Computed values

* NiAs-type MnAs: DFT-r2SCAN density 6.20 g/cm³, energy above competing phases -66 meV/atom, cohesive energy 3.49 eV/atom, states at Fermi level 0.40 per eV per atom; vs experiment: density = 6.3 g/cm³
* Lu3Pt4 (space group R-3): r2SCAN+rVV10 density 16.30 g/cm³, energy above competing phases -6 meV/atom, cohesive energy 6.78 eV/atom, states at Fermi level 0.33 per eV per atom
* L21 DyAg2In: DFT-PBEsol density 10.13 g/cm³, energy above competing phases -39 meV/atom, states at Fermi level 0.34 per eV per atom
* KAsS2 (space group Cc): DFT-r2SCAN density 2.50 g/cm³, energy above competing phases 23 meV/atom, cohesive energy 3.16 eV/atom
* CaHgPb (space group P6_3mc): r2SCAN+rVV10 density 9.08 g/cm³, energy above competing phases -4 meV/atom, cohesive energy 2.55 eV/atom, states at Fermi level 0.15 per eV per atom
* LuAlB4 (space group Cmmm): r2SCAN+rVV10 density 6.98 g/cm³, energy above competing phases -38 meV/atom, cohesive energy 6.14 eV/atom, states at Fermi level 0.11 per eV per atom
* LuScSiO5 (space group C2/c): DFT-r2SCAN density 5.61 g/cm³, energy above competing phases 3 meV/atom, cohesive energy 7.00 eV/atom
* Mn5Sn3 (space group P6_3/mcm): DFT-r2SCAN density 7.21 g/cm³, energy above competing phases 90 meV/atom, cohesive energy 3.21 eV/atom, states at Fermi level 0.44 per eV per atom
* V (space group Pm-3m), treated as non-magnetic: DFT-r2SCAN density 6.32 g/cm³, cohesive energy 4.60 eV/atom, states at Fermi level 1.602 per eV per atom; vs experiment: V (Im-3m): density = 6120 kg/m³ (323 K), cohesive energy = 5.28 eV per atom (heat of sublimation)
* Au7Sn2 (space group R-3m): DFT-r2SCAN density 14.02 g/cm³, energy above competing phases 119 meV/atom, cohesive energy 3.33 eV/atom, states at Fermi level 0.33 per eV per atom
* Ti5S8 (space group C2/m): DFT-r2SCAN density 3.49 g/cm³, energy above competing phases 2 meV/atom, cohesive energy 5.23 eV/atom, states at Fermi level 0.39 per eV per atom
* CuC4H4O4·H2O (space group Pmn21): r2SCAN+U+rVV10 density 2.35 g/cm³, energy above competing phases 109 meV/atom
* Mn5FeCo6 (space group Cmmm): DFT-r2SCAN density 8.27 g/cm³, energy above competing phases 59 meV/atom, cohesive energy 4.22 eV/atom, states at Fermi level 0.70 per eV per atom
* Pr3Si2S8Br (space group C2/c): DFT-r2SCAN density 4.03 g/cm³, energy above competing phases -19 meV/atom; vs experiment: density = 4.168 g/cm³ (single crystal, X-ray density)
* rock-salt SnTe (space group Fm-3m): DFT-r2SCAN density 6.31 g/cm³, energy above competing phases -34 meV/atom, cohesive energy 3.01 eV/atom; vs experiment: density = 6.48 g/cm³, cohesive energy = 568 kJ/mol (heats of formation)
* Hf2TaMn3 (space group P4/mmm), treated as non-magnetic: DFT-r2SCAN density 12.96 g/cm³, cohesive energy 5.05 eV/atom, states at Fermi level 0.988 per eV per atom